Calculated properties

Compound & Space group & Method & Maximum on-site magnetic moment [μ_B] & Saturation magnetic polarisation J$_s$ [T] & Energy gain of the FM state over the most stable alternative spin configuration [meV per magnetic atom] \\
\hline
rhombohedral TlCuO$_3$ & R3c & DFT (r2SCAN) & 0.79 & 0.00 & -139.5 \\